Computed values

According to PBEsol, Hf₂TiNbN₄ (P2/m) has a bulk elastic modulus of 292 GPa. According to PBEsol, La₃TeS₂ (P3̄m1) has a bulk elastic modulus of 78 GPa. At the HSE06 level, BaAg₃Si (I4mm) shows a bulk elastic modulus of 56 GPa. According to PET-OMat-S (machine-learned potential), TiHfCu₂Ge₄ (P4mm) has a bulk elastic modulus of 112 GPa. According to MACE-MPA-0 (machine-learned potential), LaNi₃Zn₂ (Cmmm) has a bulk elastic modulus of 95 GPa. At the LDA level, Mg₄SSe₂Te (Pmm2) shows a bulk elastic modulus of 50 GPa. At the PBEsol level, CaCu₂P₂ (P3̄m1) shows a bulk elastic modulus of 90 GPa. According to PBEsol, LiMg₂AlSe₄ (I4̄) has a bulk elastic modulus of 44 GPa. At the PBEsol level, LiZrPdIn (F4̄3m) shows a bulk elastic modulus of 117 GPa. According to PBEsol, La₂PdIrAl₄ (Amm2) has a bulk elastic modulus of 80 GPa. According to PET-OMat-S (machine-learned potential), CoPtNiSi3 (R3m) has a bulk elastic modulus of 148 GPa. At the MACE-MPA-0 (machine-learned potential) level, Ti₂ZrZn (P4mm) shows a bulk elastic modulus of 100 GPa.